rev-vdW-DF2 run on S absorbed interstitially just under the Si-terminated IrSi(011) surface, cell convention b < a < c, S, 1.3 nm⁻², most stable site with depth d ≤ 2.15 Å (remark: metastable, as a structure with a displaced host atom lies over 1 eV lower) finished: lowest of the three vibrational frequencies of S (host atoms fixed) = 369 cm-1, ν_mid(S) (middle of 3 modes, fixed host) = 419 cm-1, highest of the three vibrational frequencies of S (host atoms fixed) = 438 cm-1
r²SCAN run on one additional S atom incorporated in an amorphous TiN matrix, one cell, most favorable site, Ti–2.43/2.46/2.47/2.48/2.52/2.59 Å (remark: a most stable site has a host atom moved to another place, and a lower one may have been missed; a learned potential made the glass) finished: lowest of the three S vibrational frequencies with host atoms fixed = 258 cm-1, ν_2 of S (fixed host, ν_1 ≤ ν_2 ≤ ν_3) = 325 cm-1, highest of the three S vibrational frequencies with host atoms fixed = 373 cm-1